We ran r²SCAN on InP3 (R-3m) and found that its maximum phonon frequency ω_max at the Gamma point (no NAC) is 433 cm-1, its lowest optical phonon frequency is 76 cm-1 and its RMS phonon frequency is 271 cm-1.

When orthorhombic NaCdSb (#62) is calculated with a calculation of effective masses (r²SCAN on HSE06+D3's structure, without spin-orbit coupling), the hole effective mass in the lightest direction is 0.17 mₑ, the m_h* along the heaviest direction is 1.52 mₑ, the vertical energy spacing from the valence band edge to the next band below is 0.14 eV, the minimum energy separation to the next conduction band for states near the CBM is 0.34 eV, the minimum splitting between the top two valence bands near the VBM is 0.05 eV and the average effective mass of the heavier carrier (r2SCAN) is 0.36 mₑ.

When cubic ordered AgI0.75Br0.25 (#221) is calculated with an optimally tuned hybrid with spin-orbit coupling, the calculated band-gap energy is 1.80 eV.

When cubic K2NaAlH6 (#225) is calculated with r²SCAN, the net magnetic moment μ is 0.00 μB/atom.